Calculated properties

We ran hybrid DFT (HSE06) on Be₂N₂Zn [R3̄m] and found that its magnetic moment is 0.0 μB/atom.

When Gd₂I₂Sn [P3̄m1] is calculated with HSE06+D3, the magnetic moment is 0.0 μB/atom.

When ZnGe3AsF [Imma] is calculated with hybrid DFT (HSE06), the magnetic moment is 0.0 μB/atom.

We ran DFT (r2SCAN) on Ir₃Ni₄Os [P4̄m2] and found that its magnetic moment is 0.0 μB/atom.

We ran DFT (r2SCAN) on CaHPO4 [Cc] and found that its magnetic moment is 0.0 μB/atom.

When half-Heusler HfRhSb [F-43m] is calculated with r²SCAN+rVV10, the magnetic moment is 0.0 μB/atom.

We ran DFT (r2SCAN) on BaO₈Rb₂W₂ [R3̄m] and found that its magnetic moment is 0.0 μB/atom.

We ran r²SCAN+rVV10 on KBiSe2 [R-3m] and found that its magnetic moment is 0.0 μB/atom.

When AuLa₂Pd [Pmma] is calculated with DFT (r2SCAN), the magnetic moment is 0.0 μB/atom.

When CaF₆Pb₂ [P3̄] is calculated with r²SCAN+rVV10, the magnetic moment is 0.0 μB/atom.

We ran DFT (r2SCAN) on Al₄C₃LaN [Cm] and found that its magnetic moment is 0.0 μB/atom.

When CoGa₅Hf [P4/mmm] is calculated with DFT (r2SCAN), the magnetic moment is 0.0 μB/atom.

We ran DFT (PBEsol) on Ga₂LaNi [Cmmm] and found that its magnetic moment is 0.0 μB/atom.

We ran r²SCAN+rVV10 on Cl₆CsGe₂Tl [R3] and found that its magnetic moment is 0.0 μB/atom.

When Ga₂KPt₂ [P3̄m1] is calculated with DFT (r2SCAN), the magnetic moment is 0.0 μB/atom.

We ran DFT (PBE) on ScSiTe [Cmcm] and found that its magnetic moment is 0.0 μB/atom.